Calculated properties

| Formula | System | Theory | Remark | Result |
|---|---|---|---|---|
| the N-terminated rock-salt TaN(111) / fcc Rh(111) junction | listed from the bottom up, matched at 3:4 surface cells, strained by up to 0.1%, each crystal's close-packed rows turned from the last one's by 30° | LAK + Landauer transport | the same calculation in r2SCAN missed its lab check on sharp joins of pure metals; an idealized interface; a layer is distorted or partly rebuilt | Sharvin-corrected specific resistance 14.1 fΩ m²; average reflection probability for electrons incident from the lower TaN 95.9 %; electron reflection coefficient R (mean), top Rh side incidence 96.9 %; area-normalised Landauer conductance, G/A 0.06823 ×10¹⁵ S/m² |
| W/TiN/W trilayer of bcc W(110) and approximately 5 Å of TiN quenched from the melt | small samples, N = 3, lowest-energy one taken, film stack named from the bottom layer upward, close-packed directions parallel | PBEsol + Landauer transport | the same calculation in r2SCAN missed its lab check on sharp joins of pure metals; a learned potential made the glass; the film has reacted with the leads | Sharvin-corrected specific resistance 3.18 fΩ m²; average probability of electron reflection 73.9 %; area-normalised Landauer conductance, G/A 0.2322 ×10¹⁵ S/m² |
| [1-100] symmetric tilt grain boundary with boundary plane (11-25) in hcp Zr | - | PBEsol + Landauer transport | the same calculation in r2SCAN missed its lab check; may depend on the cell's size; the boundary changed form in its last relaxation | Sharvin-corrected specific resistance 3.09 fΩ m²; average probability of electron reflection 65.4 %; area-normalised Landauer conductance, G/A 0.2116 ×10¹⁵ S/m² |
| Σ51 (551)[1-10] symmetric tilt grain boundary in rock-salt HfN | - | PBEsol + spin-orbit coupling + Landauer transport | the same calculation in r2SCAN missed its lab check on pure metals' clean boundaries; a lower structure may exist | Sharvin-corrected specific resistance 0.831 fΩ m²; average probability of electron reflection 48.5 %; area-normalised Landauer conductance, G/A 0.5832 ×10¹⁵ S/m² |
| Σ3 (55-1)/(117)[1-10] asymmetric tilt grain boundary of CsCl-structured IrAl | - | r2SCAN + Landauer transport | this method missed its lab check on pure metals' clean boundaries; a lower structure may exist; may not be converged | Sharvin-corrected specific resistance 9.31 fΩ m²; electron reflection coefficient R (mean), (55-1) side incidence 74.0 %; electron reflection coefficient R (mean), (117) side incidence 75.1 %; area-normalised Landauer conductance, G/A 0.08010 ×10¹⁵ S/m² |
| Σ57 (445)[1-10] symmetric tilt grain boundary in bcc W | - | r2SCAN + Landauer transport | this method missed its lab check; may not be converged | Sharvin-corrected specific resistance 1.40 fΩ m²; average probability of electron reflection 54.2 %; area-normalised Landauer conductance, G/A 0.3863 ×10¹⁵ S/m² |
| the L12 Al3Sc(111) / one sheet of h-BN / L12 Al3Sc(111) junction | listed from the bottom up, matched at 3:16:3 surface cells, each crystal's close-packed rows turned from the last one's by 30° then 30°, the two leads aligned, taking the sheet's zigzag rows | LAK + Landauer transport | the same calculation in r2SCAN missed its lab check on sharp joins of pure metals; an idealized interface; may not be converged | Sharvin-corrected specific resistance 42.1 fΩ m²; average probability of electron reflection 95.8 %; area-normalised Landauer conductance, G/A 0.02273 ×10¹⁵ S/m² |
| the (33-65) twin boundary in WC-type TaN | - | r2SCAN + Landauer transport | this method missed its lab check on pure metals' clean boundaries; a lower structure may exist; sensitive to the cell, as the crystal has few channels | Sharvin-corrected specific resistance 75.2 fΩ m²; average probability of electron reflection 69.8 %; area-normalised Landauer conductance, G/A 0.009284 ×10¹⁵ S/m² |